{"compound": "gaseous RuCl(OH)⁻", "system": "anion of: chloro(hydroxo)ruthenium", "method": "ωB97M-V//ωB97X-D3(BJ)", "spin multiplicity of the ground state": 4}
{"compound": "Cu2O(100) with 5.6 bridging OH per nm² (a model of copper's native oxide) versus amorphous SiO2 with 4.1 OH per nm²", "system": "initial uptake of tricarbonyl(trimethylenemethane)ruthenium after the inhibitor trimethoxy(propyl)silane (100 Pa; a full layer wherever it stays), precursor at 10 Pa", "method": "transition-state theory on optB88-vdW//r2SCAN+rVV10 (no better than guessing on published processes)", "remark": "r2SCAN+rVV10 missed its lab check on sticking probabilities; first steps on ideal surfaces, not a film's selectivity; one patch of a glass that a learned potential made; the limits are for a further step that takes 1 s or no time; the reference surface relaxed to a lower form; the slab has a lower form; this approach missed its lab check on selectivity; uptake on oxidised Cu may be too low", "lower-bound log₁₀ uptake-rate ratio, oxidised Cu/SiO2, at 150 °C": -8.4, "lower-bound log₁₀ uptake-rate ratio, oxidised Cu/SiO2, at 250 °C": 3.7, "lower-bound log₁₀ uptake-rate ratio, oxidised Cu/SiO2, at 350 °C": 3.2, "upper estimate of the log10 relative uptake rate, surface-oxidized Cu versus SiO2, at 150 °C": -2.8, "upper estimate of the log10 relative uptake rate, surface-oxidized Cu versus SiO2, at 250 °C": 9.2, "upper estimate of the log10 relative uptake rate, surface-oxidized Cu versus SiO2, at 350 °C": 7.9}